Computed values

When CoHfZn in #63 is calculated with r2SCAN+rVV10, the volume is 15 Å3/atom. We ran DFT-PBEsol on Bi3In5SnTe in #1 and found that its volume is 37 Å3/atom. When Au2Cu2SrY in #164 is calculated with DFT-PBEsol, the volume is 21 Å3/atom. We ran r2SCAN+D3(BJ) on CdIn4P4Se in R3m and found that its volume is 26 Å3/atom. We ran AM05 on NbTiZn2 in #123 and found that its volume is 15 Å3/atom. When Ta3W5 in #123 is calculated with MACE-MPA-0 (machine-learned potential), the volume is 17 Å3/atom. We ran DFT-PBEsol on BaO9Sn2Sr2Ti in #156 and found that its volume is 13 Å3/atom. We ran DFT (LDA) on Pb2SSe in #141 (at 3 GPa) and found that its volume is 26 Å3/atom.